{"formula": "tetragonal K2TlCuCl5", "sg": "P4/mmm, no. 123", "xc": "r²SCAN+rVV10", "Cu magnetic moment [μ_B]": 0.28}
{"formula": "triclinic C13H10ClNO3S", "sg": "P-1, no. 2", "xc": "r²SCAN+rVV10", "theoretical min. direct gap [eV]": 3.48}